crystal  space group  system  method  remark  result
zincblende gallium(III) phosphide  F-43m, no. 216  Pt atom occupying a Ga lattice site (Pt<sub>Ga</sub>), charge -2, spin 1/2, about Cs symmetry, nucleus: P with 3 Ga at 2.31 to 2.33 Å and 1 Pt at 2.32 Å, 2.32 Å from the atom with the most spin, mean of 2 alike  PBEsol on HSE06 geometries  -  integrated spin magnetization in the atom's Voronoi volume 0.054 electrons
w-aluminium nitride  -  Si-Be pair (Si<sub>Al</sub>–Be<sub>Al</sub>), charge 0, atom: Si with 4 N at 1.74 to 1.80 Å, part of the defect  DFT-r2SCAN  -  ground-state Bader charge of Si 3.01 e
single-silanol-terminated (101) surface of α-cristobalite SiO<sub>2</sub> with a hydroxyl density of 4.9 nm⁻²  -  etch step (*O)3Si(NH2) + HF(g) + H2O(g) → (*O)3SiF + H2O(g) + NH3(g) (HF replacing NH2, with H2O as the proton's relay), in-plane cell area of 1.63 nm²  HSE06-D3(BJ)//r2SCAN+rVV10 with a ωB97M-V cluster correction  not checked against measurements; a proton is already shared or passed in the adsorbed state; other bonds change too  energy change on co-adsorbing the two unreacted molecules (negative means bound) -1.47 eV
amorphous multicomponent oxide with In, Ga and Zn cations in a mole ratio of 5:1:3  -  O atom (bonded to 4 In at 2.07 to 2.34 Å), sample 5, generated by quenching, no defect introduced  HSE06 on r2SCAN geometries  such values missed their lab check; a learned potential made the glass  ¹⁷O quadrupolar coupling constant C_Q 3.92 MHz
bulk AlSb (F-43m) in which 3.12% of the antimony sites are occupied by germanium (impurity density 5.4×10²⁰ cm⁻³)  -  periodic impurity array (q = 0), undoped r2SCAN+rVV10 latt. params., w/o SOC  TASK on r2SCAN geometries  the same calculation in HSE06 missed its lab check  optical hole mass with E<sub>F</sub> shifted rigidly in the undoped host bands to give the same hole count 0.409 m_0; unscreened plasma energy E<sub>p</sub> for an equal density of holes in the frozen band structure of the undoped crystal 1.34 eV
B-niobia  C2/c, no. 15  B atom occupying a Nb lattice site (B<sub>Nb</sub>)  DFT-r2SCAN  this charge state isn't settled  minimum B–O interatomic distance in charge state +4 1.46 Å; off-center displacement of B (charge state +4) 1.68 Å
isolated GaN(0001) slab of 7 cation planes built from the P6_3mc wurtzite phase  -  2×2 cell, 3 OH⁻ on the positive face and 3 H⁺ on the negative face, 1 Al substituting Ga per 35 Å² cell, dopants in the outermost cation layer of the positive face  one-shot HSE06 on r2SCAN+rVV10 orbitals and geometries  not checked against measurements  solution energy (taking up wurtzite AlN and giving off wurtzite GaN) -0.478 eV per Al
monoclinic hafnium dioxide  P2<sub>1</sub>/c, no. 14  W at an interstitial site (W<sub>i</sub>), net magnetization 1 μB (q = +3), 0 μB (q = +2)  DFT-HSE06  the host also self-traps holes; such values missed their lab check  full width at half maximum of the emission band at 0 K for hole capture at charge +2 0.47 eV